Computed values

monoclinic Ag2CO3 in P2_1/m, hole self-trapping; r²SCAN (remark: no self-trapped carrier was found); trapping energy: 0.00 eV
monoclinic GaTe in C2/m, self-trapped electron polaron; r²SCAN+rVV10 (remark: no self-trapped carrier was found); trapping energy: 0.00 eV
BaHfSi3O9 in P-6c2, self-trapped hole; r²SCAN; trapping energy: 0.79 eV; energy level above the valence band maximum: 2.19 eV; energy cost of the lattice distortion: 1.40 eV; hopping barrier: 0.19 eV
rhombohedral HgCd2O3 in R-3m, hole self-trapping; r²SCAN (remark: no self-trapped carrier was found); trapping energy: 0.00 eV
Li2C6H4O8S2·2H2O in P-1, self-trapped electron; r²SCAN+rVV10; trapping energy: 0.66 eV; depth of the level below the bottom of the conduction band: 1.45 eV; energy cost of the lattice distortion: 0.79 eV; hopping barrier: 0.23 eV
orthorhombic CaLu2O4 in Pnma, self-trapped electron polaron; r²SCAN; trapping energy: 0.15 eV; depth of the level below the bottom of the conduction band: 1.33 eV; energy cost of the lattice distortion: 1.18 eV
tetragonal B2CS in I-42d, self-trapped electron polaron; r²SCAN (remark: no self-trapped carrier was found); trapping energy: 0.00 eV
rhombohedral KLaTe2 in R-3m, hole self-trapping; r²SCAN+rVV10 (remark: no self-trapped carrier was found); trapping energy: 0.00 eV
triclinic Sb8Se3S9 in P-1, hole self-trapping; r²SCAN+rVV10 (remark: no self-trapped carrier was found); trapping energy: 0.00 eV
AgAlSiSe4 in I-4, self-trapped hole; r²SCAN+rVV10 (remark: no self-trapped carrier was found); trapping energy: 0.00 eV
cubic Y3Au3Sb4 in I-43d, self-trapped electron polaron; r²SCAN (remark: no self-trapped carrier was found); trapping energy: 0.00 eV
monoclinic Ba2GeAs2 in P2_1/c, self-trapped electron polaron; r²SCAN+rVV10 (remark: no self-trapped carrier was found); trapping energy: 0.00 eV
monoclinic LaAg3P2S8 in C2/c, self-trapped electron polaron; r²SCAN; trapping energy: 0.33 eV; depth of the level below the bottom of the conduction band: 1.55 eV; energy cost of the lattice distortion: 1.22 eV
orthorhombic SrLaGa3O7 in Cmm2, hole self-trapping; r²SCAN; trapping energy: 0.90 eV; energy level above the valence band maximum: 2.23 eV; energy cost of the lattice distortion: 1.33 eV
orthorhombic BaPdS2 in Cmcm, hole self-trapping; r²SCAN+rVV10 (remark: no self-trapped carrier was found); trapping energy: 0.00 eV
orthorhombic YOF in Pnma, hole self-trapping; r²SCAN; trapping energy: 0.75 eV; energy level above the valence band maximum: 2.24 eV; energy cost of the lattice distortion: 1.49 eV; hopping barrier: 0.14 eV